Relaxed structures from a DFT study of interstitial H near the interface of amorphous ZrO2 on amorphous Al2O3

They can include metastable forms and reference structures, such as a clean host or a free molecule. Learned potentials proposed many of the starting structures, and made any amorphous part.

A periodic cell (Al52HO158Zr40, charge +1), relaxed in r2SCAN:
251
Lattice="11 0 0 0 11 0 0 0 23.5601" pbc="T T T"
Al 3.29 7.141 0.083
O 0.709 4.514 0.237
Zr 0.027 6.551 0.215
Zr 4.672 2.229 0.424
Zr 1.126 9.47 0.379
O 7.115 7.25 0.512
O 2.358 0.136 0.613
O 9.6 3.083 0.605
O 3.749 5.414 0.555
Zr 8.141 1.75 0.826
O 8.898 10.872 0.942
O 10.114 8.279 1.072
Zr 8.048 8.934 1.057
Zr 4.527 9.981 1.078
O 1.706 7.547 1.26
O 4.417 7.785 1.403
O 7.425 4.977 1.597
O 0.886 1.932 1.699
O 6.402 9.92 1.788
Zr 5.361 5.793 1.895
O 4.396 1.05 2.001
O 5.024 3.648 1.995
O 10.185 5.843 2.142
Zr 0.035 3.79 2.227
O 0.794 9.801 2.402
O 7.03 1.515 2.575
O 3.377 9.857 2.745
Zr 2.123 0.584 2.796
O 1.647 4.347 3.099
Zr 10.614 8.093 3.089
O 8.509 9.01 3.115
Zr 2.955 7.925 3.269
Zr 8.304 5.329 3.393
O 3.936 6.147 3.374
O 6.653 6.697 3.379
Zr 5.223 2.369 3.573
O 9.519 3.612 3.632
Zr 7.351 10.738 3.667
O 1.212 7.095 3.921
O 3.342 1.579 4.133
O 9.102 0.735 4.158
O 6.944 3.872 4.199
O 9.361 6.971 4.403
O 1.009 0.748 4.485
O 5.973 9.463 4.479
O 4.425 3.886 4.686
Zr 2.701 4.989 4.657
Zr 7.44 7.9 4.901
Zr 8.377 2.49 5.018
O 10.85 8.977 5
O 6.524 1.337 5.1
O 3.385 8.347 5.197
Zr 10.414 10.862 5.521
O 8.36 9.752 5.599
O 1.827 3.389 5.657
O 7.511 5.937 5.692
Zr 2.371 1.403 6.004
Zr 5.825 4.712 5.991
Zr 10.888 7.145 6.075
O 1.582 5.914 6.168
Zr 4.741 9.399 6.199
O 4.168 0.376 6.296
O 10.033 1.958 6.284
O 10.176 5.173 6.298
O 4.137 5.866 6.444
O 7.692 3.434 6.705
O 6.507 8.27 6.689
O 1.312 10.861 6.789
O 4.849 3.219 7.185
Zr 0.723 4.113 7.214
Zr 5.744 1.389 7.481
Zr 8.48 5.234 7.544
O 1.083 8.079 7.463
O 9.334 7.346 7.623
Zr 7.809 9.68 7.588
O 9.917 10.444 7.558
O 7.773 0.796 7.67
Zr 2.854 6.887 7.691
O 1.565 2.318 7.92
O 5.823 10.325 7.95
O 6.411 5.277 7.972
O 3.745 8.723 7.999
Zr 9.539 1.611 8.269
O 9.985 3.732 8.425
O 1.525 5.437 8.549
Zr 0.74 9.872 8.458
O 3.985 1.002 8.875
Zr 5.074 4.208 9.031
O 6.17 2.417 9.237
O 4.085 6.055 9.415
O 10.989 0.732 9.523
O 8.403 9.306 9.506
O 8.592 5.597 9.565
Zr 4.307 10.051 9.566
Zr 2.238 1.778 9.793
O 3.201 3.642 9.788
O 2.187 10.434 9.83
Zr 9.463 7.458 9.914
O 0.057 8.715 10.05
O 8.922 2.174 10.133
O 5.796 8.507 10.163
O 2.281 7.408 10.279
Zr 2.1 5.342 10.507
O 0.806 3.702 10.63
Zr 9.597 4.06 10.623
O 5.83 10.967 10.692
Zr 5.624 1.903 11.135
O 5.586 4.061 11.07
O 10.657 6.071 11.082
Zr 4.492 7.267 11.066
Zr 7.285 9.628 11.199
Zr 10.173 0.852 11.473
O 3.704 1.585 11.453
O 3.68 9.115 11.454
O 8.464 7.858 11.606
Zr 1.563 8.957 11.572
O 1.282 1.435 11.762
O 8.2 0.359 11.946
O 8.242 4.469 12.139
O 3.265 5.919 12.191
O 6.18 6.576 12.204
O 10.171 2.736 12.277
Al 6.52 4.843 12.281
O 10.94 10.106 12.297
Al 0.881 3.173 12.362
Al 2.735 1.222 12.92
Al 10.782 6.288 12.86
O 6.464 2.132 12.958
O 1.143 7.465 13.012
Al 7.559 7.357 13.124
O 0.703 4.795 13.183
O 6.964 9.109 13.172
O 2.11 10.469 13.403
Al 8.105 1.355 13.528
O 2.231 2.908 13.527
O 9.119 6.318 13.685
O 4.238 0.648 13.842
Al 2.764 6.601 13.783
O 9.81 0.748 13.852
O 6.627 4.64 14.044
Al 8.41 4.564 14.13
O 3.555 8.199 14.134
Al 0.317 10.681 14.05
Al 5.611 1.543 14.419
Al 3.573 10.019 14.443
O 8.648 2.836 14.459
O 7.021 0.482 14.731
O 4.399 5.883 14.653
Al 1.55 4.087 14.821
Al 6.843 9.714 14.837
O 6.776 7.318 14.905
O 0.854 1.202 15.058
Al 10.226 2.131 15.075
O 1.975 5.831 15.215
Al 4.914 7.551 15.17
Al 5.407 4.632 15.3
O 5.179 9.495 15.445
O 10.804 9.654 15.392
O 10.847 3.84 15.466
O 5.216 2.839 15.561
O 8.211 9.188 15.821
O 8.434 5.2 15.967
O 3.033 10.779 15.974
O 2.405 3.169 16.145
Al 8.189 7.329 16.079
Al 2.156 1.321 16.235
O 9.957 7.103 16.366
O 9.636 1.223 16.483
Al 9.319 10.426 16.51
Al 10.246 5.21 16.554
Al 0.054 8.46 16.667
O 4.289 7.366 16.838
Al 2.321 6.31 16.937
O 5.844 4.887 17.063
Al 4.31 10.314 17.206
Al 5.499 2.424 17.32
O 1.642 7.97 17.312
O 5.244 0.758 17.438
O 0.726 5.602 17.445
O 7.246 2.848 17.507
Al 7.63 4.651 17.494
Al 8.504 1.654 17.727
O 7.339 7.153 17.663
O 10.315 9.688 17.803
O 8.014 10.978 17.792
Al 2.515 3.4 17.921
O 2.344 1.553 17.961
O 3.196 5.183 18.012
Al 5.594 7.629 17.984
O 9.637 4.405 18.11
O 5.526 9.353 18.208
O 2.94 10.105 18.438
O 4.378 3.15 18.592
Al 4.87 4.989 18.619
Al 2.084 8.678 18.884
Al 6.902 10.222 18.885
O 1.187 3.702 19.065
Al 0.124 5.187 19.084
O 7.625 5.084 19.237
O 9.125 2.052 19.291
O 5.296 6.588 19.343
Al 8.007 6.92 19.427
Al 2.612 0.561 19.473
Al 10.528 10.251 19.455
O 9.751 6.729 19.655
O 7.732 8.837 19.656
Al 8.892 3.825 19.764
O 0.585 8.899 19.818
O 0.817 0.444 19.873
O 1.132 6.242 20.148
O 3.007 7.952 20.179
O 6.696 0.419 20.25
O 2.639 2.055 20.482
Al 3.975 3.167 20.546
O 5.213 4.47 20.474
Al 10.978 7.492 20.642
Al 8.272 1.281 20.686
Al 1.212 3.138 20.707
O 9.43 10.793 20.688
H 0.644 0.557 20.822
O 10.41 4.14 20.786
O 3.707 10.702 20.784
O 7.839 3.09 21.01
Al 2.666 6.321 21.019
O 7.252 6.954 21.13
Al 5.699 6.092 21.162
O 2.71 4.391 21.32
Al 5.283 0.277 21.427
Al 7.247 8.694 21.356
Al 3.915 8.934 21.363
O 5.069 2.216 21.576
O 5.636 9.344 21.607
Al 6.394 3.458 21.848
O 4.269 6.884 21.916
O 0.501 2.475 22.218
O 0.048 8.01 22.328
O 8.409 1.135 22.442
O 6.378 5.077 22.569
O 8.353 9.261 22.569
Al 9.419 10.701 22.562
Al 10.296 3.833 22.661
O 1.937 6.314 22.675
O 9.398 5.465 22.949
O 3.109 8.924 23.031
O 0.153 10.964 22.956
O 5.131 0.322 23.217
Al 2.461 4.545 23.207
Al 1.309 1.52 23.535
O 6.595 2.717 23.506
O 2.791 2.781 23.488
Al 7.729 5.699 23.525

A periodic cell (Al52HO158Zr40, charge +1), relaxed in r2SCAN:
251
Lattice="11 0 0 0 11 0 0 0 23.5601" pbc="T T T"
O 0.704 4.509 0.135
Al 3.302 7.145 0.079
Zr 0.026 6.564 0.175
Zr 4.609 2.245 0.404
Zr 1.127 9.47 0.357
O 9.592 3.113 0.516
O 3.741 5.413 0.548
O 7.07 7.223 0.541
O 2.333 0.153 0.572
Zr 8.085 1.857 0.842
O 8.772 10.921 1.025
O 10.063 8.283 1.052
Zr 7.98 8.89 1.101
Zr 4.488 9.998 1.065
O 1.666 7.564 1.276
O 4.394 7.787 1.419
O 7.434 4.946 1.597
O 0.853 1.946 1.659
O 6.353 9.908 1.804
Zr 5.348 5.784 1.88
O 4.354 1.065 1.985
O 4.997 3.65 1.991
O 10.208 5.853 2.116
Zr 0.018 3.812 2.165
O 0.757 9.821 2.377
O 7.001 1.549 2.582
O 3.334 9.867 2.725
Zr 2.08 0.596 2.766
O 1.626 4.338 3.075
Zr 10.631 8.082 3.054
O 8.489 9.01 3.119
Zr 2.964 7.924 3.266
Zr 8.296 5.33 3.4
O 3.938 6.138 3.373
O 6.661 6.705 3.361
Zr 5.191 2.372 3.568
O 9.501 3.595 3.574
Zr 7.342 10.755 3.647
O 1.223 7.087 3.92
O 3.314 1.578 4.117
O 9.088 0.735 4.152
O 6.935 3.886 4.202
O 9.366 6.969 4.38
O 0.986 0.75 4.469
O 5.976 9.478 4.481
Zr 2.676 4.983 4.63
O 4.409 3.884 4.691
Zr 7.442 7.909 4.894
Zr 8.37 2.492 5.005
O 10.852 8.972 4.975
O 6.518 1.345 5.098
O 3.393 8.355 5.188
Zr 10.402 10.852 5.512
O 1.812 3.388 5.644
O 8.368 9.75 5.601
O 7.512 5.945 5.684
Zr 2.355 1.401 5.984
Zr 5.819 4.72 5.99
Zr 10.892 7.146 6.057
O 1.586 5.912 6.163
Zr 4.742 9.409 6.196
O 4.162 0.388 6.29
O 10.021 1.954 6.274
O 10.178 5.171 6.283
O 4.143 5.878 6.448
O 7.697 3.439 6.698
O 6.507 8.277 6.684
O 1.303 10.859 6.775
O 4.855 3.229 7.191
Zr 0.726 4.118 7.212
Zr 5.74 1.395 7.479
Zr 8.485 5.237 7.537
O 1.084 8.081 7.452
O 9.342 7.34 7.618
Zr 7.808 9.684 7.587
O 9.916 10.445 7.557
O 7.77 0.8 7.673
Zr 2.857 6.889 7.686
O 1.567 2.32 7.912
O 5.82 10.33 7.947
O 6.418 5.282 7.97
O 3.744 8.727 7.997
Zr 9.54 1.614 8.261
O 9.991 3.735 8.42
O 1.529 5.444 8.549
Zr 0.743 9.872 8.452
O 3.986 1.001 8.871
Zr 5.083 4.217 9.037
O 6.17 2.42 9.24
O 4.09 6.061 9.427
O 10.992 0.735 9.518
O 8.402 9.302 9.503
O 8.598 5.595 9.564
Zr 4.31 10.05 9.566
Zr 2.247 1.781 9.784
O 3.204 3.648 9.782
O 2.19 10.433 9.827
Zr 9.467 7.457 9.913
O 0.059 8.72 10.048
O 8.927 2.18 10.131
O 5.796 8.507 10.172
O 2.281 7.411 10.29
Zr 2.107 5.345 10.508
O 0.807 3.711 10.636
Zr 9.598 4.062 10.627
O 5.837 10.969 10.691
Zr 5.637 1.905 11.14
O 5.593 4.064 11.078
O 10.659 6.077 11.091
Zr 4.493 7.269 11.083
Zr 7.291 9.63 11.2
O 3.714 1.598 11.445
Zr 10.185 0.851 11.468
O 3.682 9.12 11.461
O 8.465 7.857 11.604
Zr 1.566 8.957 11.574
O 1.293 1.439 11.756
O 8.215 0.358 11.952
O 8.248 4.471 12.152
O 3.261 5.921 12.206
O 6.183 6.574 12.219
O 10.175 2.728 12.281
Al 6.524 4.84 12.296
O 10.949 10.112 12.305
Al 0.886 3.173 12.365
Al 2.748 1.225 12.912
Al 10.786 6.291 12.87
O 6.484 2.137 12.963
O 1.148 7.467 13.026
Al 7.567 7.359 13.128
O 0.701 4.792 13.194
O 6.974 9.111 13.175
O 2.124 10.475 13.406
Al 8.123 1.357 13.536
O 2.235 2.906 13.534
O 9.121 6.325 13.691
O 4.266 0.649 13.816
Al 2.765 6.602 13.805
O 9.819 0.745 13.88
O 6.627 4.632 14.06
Al 8.415 4.568 14.146
O 3.576 8.199 14.141
Al 0.332 10.685 14.059
Al 5.631 1.541 14.418
Al 3.596 10.024 14.431
O 8.657 2.837 14.477
O 7.036 0.479 14.736
O 4.393 5.87 14.672
Al 1.542 4.088 14.827
Al 6.865 9.707 14.843
O 6.788 7.331 14.914
O 0.871 1.205 15.068
Al 10.238 2.133 15.093
O 1.956 5.832 15.24
Al 4.924 7.54 15.185
Al 5.407 4.618 15.318
O 10.83 9.652 15.401
O 10.846 3.843 15.48
O 5.199 9.505 15.459
O 5.232 2.812 15.595
O 8.24 9.196 15.827
O 8.433 5.217 15.975
O 3.088 10.81 15.957
Al 8.207 7.329 16.09
Al 2.194 1.338 16.221
O 2.4 3.19 16.159
O 9.98 7.083 16.381
O 9.68 1.24 16.523
Al 9.338 10.438 16.525
Al 10.246 5.187 16.602
Al 0.065 8.447 16.667
O 4.31 7.374 16.847
Al 2.267 6.251 16.976
O 5.86 4.903 17.066
Al 4.358 10.298 17.182
O 1.635 7.921 17.323
Al 5.514 2.395 17.36
O 5.319 0.719 17.518
Al 7.641 4.654 17.498
O 0.714 5.516 17.534
O 7.256 2.848 17.568
O 7.358 7.214 17.682
O 8.053 0.003 17.813
Al 8.55 1.68 17.768
O 10.337 9.677 17.806
O 2.459 1.544 17.936
Al 2.526 3.389 17.948
Al 5.604 7.623 17.992
O 9.585 4.341 18.101
O 3.189 5.17 18.053
O 5.543 9.339 18.228
O 2.97 10.072 18.39
O 4.397 3.16 18.595
Al 4.891 4.983 18.628
Al 2.154 8.638 18.861
Al 6.889 10.268 18.868
O 1.158 3.562 19.123
Al 0.144 5.069 19.212
O 7.623 5.156 19.223
O 5.28 6.588 19.349
Al 2.667 0.505 19.443
O 9.135 2.041 19.372
Al 8.039 6.992 19.428
Al 10.71 10.322 19.381
O 9.766 6.843 19.647
O 0.812 0.64 19.74
O 7.782 8.947 19.699
Al 8.804 3.871 19.764
O 0.698 8.968 19.833
O 1.137 6.234 20.174
O 3.052 7.916 20.162
O 6.695 0.437 20.273
Al 0.985 2.344 20.377
O 2.72 1.998 20.47
O 5.315 4.451 20.451
Al 3.951 3.215 20.568
Al 0.023 7.543 20.618
Al 8.164 1.373 20.736
O 10.245 4.245 20.737
O 3.715 10.643 20.761
O 9.63 10.858 20.765
H 10.359 0.46 21.032
O 7.758 3.114 21.001
Al 2.7 6.31 21.012
O 7.246 7.004 21.107
Al 5.711 6.113 21.152
O 2.962 4.521 21.347
Al 5.25 0.284 21.437
Al 7.248 8.732 21.368
Al 3.951 8.883 21.377
O 5.039 2.229 21.593
O 5.65 9.379 21.647
Al 6.323 3.511 21.834
O 4.318 6.964 21.941
O 0.407 2.401 22.081
O 0.079 8.062 22.318
O 8.4 1.141 22.455
Al 10.323 3.865 22.549
O 6.373 5.117 22.578
O 8.332 9.285 22.611
O 1.952 6.354 22.668
Al 9.336 10.715 22.832
O 9.394 5.512 22.941
O 3.112 8.935 23.044
Al 2.472 4.556 23.116
O 0.068 10.988 23.066
O 5.108 0.347 23.223
O 2.732 2.778 23.431
Al 1.251 1.528 23.486
O 6.549 2.754 23.497
Al 7.735 5.692 23.539

A periodic cell (Al52HO158Zr40, net moment 1 μB), relaxed in r2SCAN:
251
Lattice="11 0 0 0 11 0 0 0 23.5601" pbc="T T T"
O 0.696 4.492 0.131
Al 3.284 7.114 0.081
Zr 0.016 6.542 0.162
Zr 1.107 9.452 0.343
Zr 4.608 2.236 0.423
O 9.599 3.074 0.51
O 3.723 5.388 0.544
O 7.075 7.224 0.516
O 2.295 0.137 0.565
Zr 8.108 1.779 0.823
O 10.085 8.265 1.048
Zr 4.476 9.964 1.04
Zr 8.028 8.885 1.072
O 1.659 7.545 1.257
O 4.374 7.743 1.422
O 8.566 10.921 1.423
O 7.433 4.956 1.599
O 0.846 1.932 1.677
O 6.299 9.786 1.766
Zr 5.345 5.767 1.883
O 4.332 1.052 1.989
O 4.987 3.65 2.004
O 10.217 5.845 2.11
Zr 10.994 3.792 2.161
O 0.765 9.785 2.386
O 6.949 1.605 2.592
O 3.334 9.852 2.709
Zr 2.071 0.568 2.764
O 1.611 4.311 3.068
Zr 10.65 8.037 3.055
O 8.497 8.925 3.121
Zr 2.971 7.91 3.243
Zr 8.281 5.324 3.409
O 3.937 6.121 3.378
O 6.647 6.688 3.373
Zr 7.413 10.767 3.443
Zr 5.17 2.369 3.594
O 9.485 3.578 3.574
O 1.256 7.031 3.901
O 3.288 1.575 4.115
O 9.061 0.708 4.214
O 6.936 3.909 4.223
O 9.39 6.941 4.395
O 0.974 0.726 4.47
O 6.057 9.559 4.467
Zr 2.646 4.99 4.609
O 4.392 3.897 4.7
Zr 7.457 7.934 4.88
Zr 8.348 2.485 5.031
O 10.918 8.947 4.963
O 6.476 1.429 5.149
O 3.43 8.378 5.15
Zr 10.409 10.812 5.532
O 1.8 3.392 5.644
O 7.516 5.966 5.706
O 8.487 9.628 5.664
Zr 2.336 1.403 5.976
Zr 5.81 4.75 5.986
Zr 10.883 7.14 6.077
O 1.583 5.917 6.172
Zr 4.767 9.441 6.15
O 4.152 0.411 6.29
O 10.04 1.956 6.283
O 10.178 5.16 6.293
O 4.146 5.907 6.451
O 7.704 3.444 6.721
O 6.495 8.301 6.667
O 1.305 10.852 6.782
O 4.855 3.253 7.192
Zr 0.729 4.12 7.217
Zr 5.76 1.417 7.429
Zr 8.483 5.236 7.546
O 1.091 8.085 7.46
O 7.791 0.8 7.634
Zr 7.814 9.685 7.587
O 9.933 10.452 7.591
Zr 2.868 6.902 7.687
O 9.372 7.313 7.656
O 1.572 2.322 7.918
O 5.825 10.358 7.93
O 6.417 5.298 7.975
O 3.752 8.746 7.972
Zr 9.557 1.611 8.258
O 10.003 3.734 8.436
Zr 0.758 9.869 8.465
O 1.53 5.451 8.553
O 3.991 1.011 8.884
Zr 5.092 4.218 9.032
O 6.183 2.421 9.221
O 4.093 6.065 9.427
O 0.015 0.744 9.53
O 8.402 9.286 9.502
Zr 4.32 10.055 9.543
O 8.592 5.585 9.58
Zr 2.254 1.779 9.787
O 3.212 3.65 9.784
O 2.203 10.431 9.835
Zr 9.477 7.446 9.918
O 8.932 2.169 10.132
O 0.066 8.717 10.059
O 5.797 8.503 10.159
O 2.295 7.417 10.297
Zr 2.118 5.341 10.502
O 0.819 3.71 10.646
Zr 9.605 4.053 10.627
O 5.844 10.962 10.687
Zr 5.639 1.9 11.118
O 5.602 4.058 11.073
O 10.665 6.069 11.096
Zr 4.492 7.277 11.083
Zr 7.293 9.619 11.197
Zr 10.192 0.847 11.47
O 3.719 1.605 11.458
O 3.693 9.127 11.466
O 8.469 7.852 11.608
Zr 1.575 8.957 11.584
O 1.298 1.436 11.765
O 8.221 0.344 11.946
O 8.253 4.465 12.153
O 3.263 5.916 12.206
O 6.185 6.572 12.213
O 10.18 2.727 12.28
Al 6.53 4.839 12.287
O 10.95 10.104 12.307
Al 0.89 3.171 12.372
Al 2.75 1.221 12.917
Al 10.788 6.284 12.874
O 6.478 2.116 12.951
O 1.149 7.46 13.03
Al 7.567 7.353 13.129
O 0.698 4.786 13.208
O 6.973 9.104 13.175
O 2.119 10.467 13.401
Al 8.117 1.343 13.527
O 2.231 2.898 13.548
O 9.123 6.32 13.694
O 4.254 0.639 13.831
Al 2.764 6.588 13.809
O 9.819 0.741 13.868
O 6.629 4.632 14.05
Al 8.416 4.558 14.142
O 3.567 8.187 14.141
Al 0.325 10.673 14.065
Al 5.626 1.532 14.416
Al 3.586 10.009 14.428
O 8.65 2.826 14.467
O 7.034 0.467 14.729
O 4.391 5.869 14.667
Al 1.535 4.075 14.842
Al 6.862 9.697 14.845
O 6.785 7.316 14.911
O 0.859 1.192 15.08
Al 10.226 2.119 15.095
Al 4.92 7.536 15.188
Al 5.41 4.621 15.309
O 1.958 5.819 15.251
O 5.191 9.491 15.445
O 10.82 9.633 15.4
O 10.836 3.828 15.486
O 5.22 2.827 15.561
O 8.232 9.173 15.831
O 8.429 5.205 15.969
O 3.051 10.77 15.952
Al 8.205 7.303 16.09
Al 2.19 1.317 16.226
O 2.391 3.176 16.172
O 9.981 7.072 16.39
O 9.638 1.216 16.507
Al 9.325 10.415 16.54
Al 10.24 5.177 16.609
Al 0.056 8.447 16.687
O 4.321 7.364 16.853
Al 2.256 6.234 16.991
O 5.85 4.885 17.064
Al 4.349 10.286 17.166
Al 5.491 2.408 17.327
O 1.626 7.904 17.334
O 5.272 0.736 17.413
O 7.237 2.837 17.533
Al 7.639 4.643 17.502
O 0.712 5.485 17.54
O 7.355 7.155 17.676
Al 8.502 1.648 17.751
O 10.34 9.686 17.817
O 8.019 10.967 17.809
O 2.465 1.527 17.935
Al 2.518 3.371 17.964
Al 5.612 7.619 18.002
O 9.569 4.351 18.103
O 3.184 5.164 18.075
O 5.549 9.345 18.203
O 2.977 10.052 18.388
O 4.39 3.149 18.589
Al 4.894 4.97 18.636
Al 2.133 8.639 18.871
Al 6.907 10.212 18.904
O 1.145 3.526 19.138
Al 0.132 5.033 19.218
O 7.598 5.099 19.244
O 9.112 2.043 19.328
Al 2.673 0.487 19.437
O 5.302 6.576 19.361
Al 10.67 10.359 19.425
Al 8.005 6.934 19.451
O 0.84 0.612 19.734
O 9.736 6.816 19.651
O 7.682 8.826 19.705
Al 8.794 3.824 19.775
O 0.665 8.959 19.821
O 1.121 6.218 20.164
O 3.038 7.905 20.166
O 6.684 0.409 20.265
Al 0.973 2.286 20.39
O 5.325 4.419 20.45
O 2.727 1.975 20.474
Al 3.955 3.193 20.575
Al 0.001 7.527 20.595
O 9.444 10.781 20.597
Al 8.237 1.268 20.719
O 10.235 4.226 20.738
O 3.748 10.613 20.745
Al 2.686 6.291 21.003
O 7.816 3.033 21.06
Al 5.704 6.064 21.176
O 7.258 6.931 21.172
O 2.961 4.505 21.341
Al 5.266 0.27 21.445
Al 7.24 8.667 21.409
Al 3.961 8.855 21.383
O 5.047 2.205 21.59
O 5.658 9.346 21.694
H 1.59 10.247 21.696
Al 6.353 3.448 21.849
O 4.311 6.933 21.935
O 0.409 2.381 22.093
O 0.045 8.055 22.297
Al 9.472 10.622 22.352
O 8.387 0.989 22.494
Al 10.312 3.836 22.547
O 6.353 5.056 22.6
O 8.378 9.264 22.607
O 1.935 6.338 22.654
O 9.385 5.486 22.944
Al 2.463 4.53 23.11
O 3.128 8.903 23.052
O 5.087 0.337 23.224
O 10.96 10.977 23.179
O 2.726 2.758 23.435
Al 1.227 1.521 23.503
O 6.552 2.697 23.512
Al 7.72 5.682 23.528
